According to r²SCAN+D3(BJ)+SOC, a W_As center in TaAs (tantalum arsenide) [I41md, No. 109] (doped with 10% tungsten) has a calculated ε(lowest unoccupied) − ε(highest occupied) of 0.000 eV.
At the rev-vdW-DF2 level, ScAgSn2Se4 (scandium silver tin selenide) [P2/m, No. 10] shows a calculated ε(lowest unoccupied) − ε(highest occupied) of 0.083 eV.
At the OFR2 level, a neutral Sn vacancy (next to 4 Ge) in SnGe3 [C2/m] (32-atom cell) shows a calculated ε(lowest unoccupied) − ε(highest occupied) of 0.000 eV.
At the HSE06 hybrid DFT level, a neutral V_Bi center in MoBiF6 (molybdenum bismuth fluoride) [R-3, No. 148] (32-atom supercell) shows a calculated ε(lowest unoccupied) − ε(highest occupied) of 2.243 eV, a total magnetic moment per cell of 9 Bohr magnetons and a largest local spin magnetic moment μ_spin of 2.005 Bohr magnetons.